Simulation summary

crystal & symmetry & system & functional & remark & surface energy [J/m²] \\
\hline
TiRhAs & F-43m & (110) surface, 10.3 Å film & r²SCAN & - & 1.8 \\
(1 1 1) RhNi$_3$ surface & Pm$\bar{3}$m, No. 221 & film thickness 6.2 Å & rVV10 & - & 2.1 \\
ScTi2Co3 & P4/mmm & (110) surface, 8.4 Å film & GGA-PBEsol & - & 1.9 \\
(1 1 0) Cu$_2$SnSSe$_2$ surface & Cmc2$_1$, No. 36 & film thickness 11.8 Å & r2SCAN+D3(BJ)-ATM & - & 0.5 \\
(1 0 0) BaZn$_3$Ga surface & I4mm, No. 107 & film thickness 4.5 Å & r2SCAN+D3(BJ)-ATM+SOC & - & 0.9 \\
(1 0 1) Mg$_4$NbRh$_5$ surface & P4/mmm, No. 123 & film thickness 12.2 Å & HSE12 & doubtful: it includes the strain energy of another functional's geometry & 2.0 \\
(1 0 0) OsSbTe surface & P2$_1$/c, No. 14 & film thickness 12.1 Å & HSE03 & doubtful: it includes the strain energy of another functional's geometry & 1.2 \\
Zr2InAl & P4/mmm & (110) surface, 4.3 Å film & HSE & doubtful: it includes the strain energy of another functional's geometry & 1.5 \\
LaPdSn2 & Cmcm & (100) surface, 6.7 Å film & MACE-MPA-0 (machine-learned potential) & - & 0.9 \\
(1 0 0) SrAg$_2$Bi$_2$ surface & P4/nmm, No. 129 & film thickness 7.1 Å & DFT-LDA & doubtful: it includes the strain energy of another functional's geometry & 0.7 \\
Au3In3Sn & R-3 & (0001) surface, 11.3 Å film & HSE & doubtful: it includes the strain energy of another functional's geometry & 0.4 \\
Cu2HgGeSe2Te2 & Fmm2 & (110) surface, 11.9 Å film & r2SCAN+SOC & doubtful: it includes the strain energy of another functional's geometry & 0.5 \\
(1 0 0) Y$_2$Pd$_2$Ga surface & P4/mbm, No. 127 & film thickness 11.2 Å & HSE & doubtful: it includes the strain energy of another functional's geometry & 1.3 \\
TbIr2B2 & Fddd & (100) surface, 4.4 Å film & r²SCAN & - & 1.9 \\
Mg2Cd3Se3Te2 & R3m & (11-20) surface, 6.6 Å film & TM & doubtful: it includes the strain energy of another functional's geometry & 0.4 \\
(11$\bar{2}$0) Hf$_2$CSe surface & R3m, No. 160 & film thickness 6.8 Å & PET-OMAD-S (machine-learned potential) & - & 2.1 \\
VMo6 & R-3m & (0001) surface, 12.6 Å film & SCAN+rVV10 & doubtful: it includes the strain energy of another functional's geometry & 3.5 \\
GdAuSn & P63mc & (10-10) surface, 4.0 Å film & MACE-MPA-0 (machine-learned potential) & - & 1.0 \\
(1 0 0) Co$_2$PdNi$_3$ surface & C2/m, No. 12 & film thickness 8.2 Å & r²SCAN & - & 1.9 \\
(0 0 1) WCr$_2$ surface & I4/mmm, No. 139 & film thickness 8.8 Å & PET-OMat-S (machine-learned potential) & - & 3.1 \\
(1 0 1) Ca$_4$La$_2$As$_3$O$_2$ surface & I4/mmm, No. 139 & film thickness 4.4 Å & r²SCAN & - & 0.8 \\
(1 1 0) WAl surface & P4/nmm, No. 129 & film thickness 11.5 Å & r2SCAN+SOC & - & 2.1 \\
(1 0 0) V$_7$Pt surface & I4/mmm, No. 139 & film thickness 6.3 Å & HSE & doubtful: it includes the strain energy of another functional's geometry & 3.0 \\
(10$\bar{1}$0) CoPt$_2$Ni$_3$ surface & P$\bar{3}$m1, No. 164 & film thickness 6.8 Å & SevenNet-0 (machine-learned potential) & - & 1.7 \\
(1 0 0) Ta$_3$Mo$_5$ surface & I4/mmm, No. 139 & film thickness 4.5 Å & EAM (force field) & - & 2.2 \\
(1 0 0) Ta$_3$NbN$_4$ surface & Imm2, No. 44 & film thickness 4.4 Å & r²SCAN & doubtful: it includes the strain energy of another functional's geometry & 3.4 \\
(1 1 0) La$_5$NS$_4$ surface & I4/mmm, No. 139 & film thickness 11.5 Å & r2SCAN+rVV10 & - & 0.7 \\
(1 0 1) CaY$_4$Rh$_5$ surface & P4/mmm, No. 123 & film thickness 10.0 Å & DFT-LDA & doubtful: it includes the strain energy of another functional's geometry & 1.9 \\
(1 1 0) MgSc$_2$In surface & Pmmm, No. 47 & film thickness 5.2 Å & r2SCAN+SOC & - & 1.2 \\
(1 0 0) YIrZn surface & Cmcm, No. 63 & film thickness 6.2 Å & PET-OMAD-S (machine-learned potential) & - & 1.5 \\
(0 1 0) BaCuBiSe$_3$ surface & P2$_1$/m, No. 11 & film thickness 4.2 Å & HSEsol & doubtful: it includes the strain energy of another functional's geometry & 0.4 \\
Sc5Ru4In & P4/mmm & (110) surface, 6.8 Å film & r2SCAN+D3(BJ)-ATM & - & 2.1 \\